Simulation summary

[PBEsol] SiSn (P63mc): Hill shear modulus = 38.42 GPa, aggregate Young's modulus Y (VRH) = 95.45 GPa, c11 = 119.2 GPa, c12 = 38.16 GPa, c13 = 26.09 GPa, c33 = 136.3 GPa
[SevenNet-0 (machine-learned potential)] PtNi3Si2 (P-3m1): Hill shear modulus = 14.81 GPa, aggregate Young's modulus Y (VRH) = 43.50 GPa, c11 = 274.4 GPa, c12 = 271.3 GPa, c13 = 175.4 GPa, c33 = 299.6 GPa
[CHGNet 0.3.0 (machine-learned potential)] Mg₃Lu (Pm3̄m, No. 221): Hill shear modulus = 14.34 GPa, aggregate Young's modulus Y (VRH) = 38.99 GPa, c11 = 55.54 GPa, c12 = 41.43 GPa, c44 = 22.99 GPa, ν (Hill average) = 0.359
[PBE] Cd₄S₂SeTe (P3m1, No. 156): Hill shear modulus = 14.60 GPa, aggregate Young's modulus Y (VRH) = 39.52 GPa, c11 = 65.14 GPa, c12 = 37.84 GPa, c13 = 30.76 GPa, c33 = 76.48 GPa